First-principles data

Formula	Case	Theory	Remark	Arrhenius activation energy of the reaction from the adsorbed state (400 °C) [eV]	Log10 of the rate constant of the reaction from the adsorbed state in s⁻¹ (400 °C)	Log10 of the reverse rate constant in s⁻¹ (400 °C)	Log10 of the reaction probability per collision (400 °C)
a-SiO2 (4.1 OH/nm²)	reaction O-H* + MoOCl4 → O-MoOCl3* + HCl at a full inhibitor layer of acetic acid (bound by AcOH + OH* → C2H3O2* + H2O; 3.4 per nm²), less one molecule per cell,, 1.45 nm² supercell, gas pressure 10 Pa	transition-state theory on HSE06-D3(BJ)//r2SCAN+rVV10	not checked against measurements; one patch of a glass that a learned potential made; the slab has a lower form; with estimated vibrations	1.14	4.7	6.3	-5.5